DFT results

Crystal; Case; Functional; Remark; Mean Born effective charge of Ca along a [e]; Mean Born effective charge of Ca along b [e]; Mean Born effective charge of Ca along c [e]; Mean Born effective charge of Ba along a [e]; Mean Born effective charge of Ba along b [e]; Mean Born effective charge of Ba along c [e]
perovskite CaTiO3 with 6 Ba for Ca and 6 Hf for Ti in 8 formula units; one quasi-random cell, stress-free, space group P1, pseudocubic axes a ≤ b ≤ c; PBEsol on r2SCAN+rVV10 geometries; not checked against measurements; 2.60; 2.64; 2.46; 2.75; 2.74; 2.75